Simulation summary

DFT (PBEsol) run on tilasite (CaMgAsO4F) finished: static dielectric constant = 12
r2SCAN meta-GGA run on Sr2ZnCdO2Se2 (Cm), on the lattice of Sr2ZnCdO2Te2 finished: static dielectric constant = 14
r2SCAN+D4 run on RbK2Cu3P2 (R-3m) finished: static dielectric constant = 10
r2SCAN+D3(BJ)-ATM run on KNbO3 (Amm2), +1.12% shear strain between [001] and [100] finished: static dielectric constant = 68 [expt.: unstrained KNbO3 (Amm2): static permittivity 1000 (component associated with r42)]
PBEsol+D3(BJ)-ATM run on LiTaIrAl (F-43m) (remark: doubtful) finished: static dielectric constant = 32
r2SCAN meta-GGA run on CdIn4P4Se (R3m) (remark: doubtful) finished: static dielectric constant = 12
DFT (PBEsol) run on Ca4HfGe3O12 (P-1, triclinic) finished: static dielectric constant = 22
DFT (PBEsol) run on ScGaCO (R-3m) finished: static dielectric constant = 24
r2SCAN meta-GGA run on ordered Cs1.5Rb0.5Te (P-4m2, tetragonal), (001) plane strained biaxially by -1.5% finished: static dielectric constant = 6
r2SCAN meta-GGA run on Cs3Ag3Sb2 (R-3m, rhombohedral) finished: static dielectric constant = 12
r2SCAN meta-GGA run on RaMg2TeS2 (Immm), on the lattice of RaMg2SeS2 finished: static dielectric constant = 15
r2SCAN meta-GGA run on Li2TlAsI6 (R-3, rhombohedral), uniaxial [0001] strain of -1% finished: static dielectric constant = 21
r2SCAN meta-GGA run on AgCu2PS4 (Pmn21), +1.6% uniaxial strain along [010] finished: static dielectric constant = 10
DFT (PBEsol) run on RbK2LaBr6 (R3, rhombohedral), (0001) plane strained biaxially by +0.5% finished: static dielectric constant = 6
r2SCAN meta-GGA run on ordered In0.75Al0.25P (I-42m, tetragonal), (100) plane strained biaxially by -0.8% finished: static dielectric constant = 12
r2SCAN meta-GGA run on ZnAl2HfN4 (I-42m, tetragonal) finished: static dielectric constant = 10
DFT (PBEsol) run on Ba3Mg2CdO6 (C2) finished: static dielectric constant = 14
r2SCAN meta-GGA run on 2H-GaP finished: static dielectric constant = 11 [expt.: GaP (zincblende, F-43m): static permittivity 11.1 (298 K)]
DFT (PBEsol) run on Rb5NaSOTe (P4mm, tetragonal) (remark: doubtful) finished: static dielectric constant = 9
DFT (PBEsol) run on CaMg3O4 (Cmmm, orthorhombic) finished: static dielectric constant = 13
DFT (PBEsol) run on InGa2Al2N5 (Cm) finished: static dielectric constant = 10
DFT (PBEsol) run on Ga2SeS2 (Imm2, orthorhombic) (remark: doubtful) finished: static dielectric constant = 11
r2SCAN meta-GGA run on scheelite-type CaWO4, uniaxial [001] strain of -2% finished: static dielectric constant = 10 [expt.: unstrained CaWO4 (I41/a): static permittivity 10 (ceramic, microwave frequency, sintered 1150 C)]
r2SCAN+D3(BJ)-ATM run on Cs2PdF6 (P-3m1), at 20 GPa finished: static dielectric constant = 5
DFT (PBEsol) run on Al5As3Se3 (Pmm2, orthorhombic) (remark: doubtful) finished: static dielectric constant = 10
DFT (PBEsol) run on Be3ZnSe4 (P-43m, cubic) finished: static dielectric constant = 8
r2SCAN meta-GGA run on RbO2Cl (Cmcm, orthorhombic), +1% equibiaxial strain in (001), other strain components zero finished: static dielectric constant = 6
r2SCAN meta-GGA run on Pb3S2Br2 (C2/m, monoclinic) finished: static dielectric constant = 46
r2SCAN meta-GGA run on Li2AlInSeS3 (P1) finished: static dielectric constant = 7
r2SCAN meta-GGA run on CsIrS2 (P6_3/mmc, hexagonal) finished: static dielectric constant = 11
DFT (PBEsol) run on Li8PoTe3 (Pm-3m, cubic) finished: static dielectric constant = 9
r2SCAN meta-GGA run on Ba3CaTe4 (Cmmm), -2% biaxial strain in the (001) plane finished: static dielectric constant = 12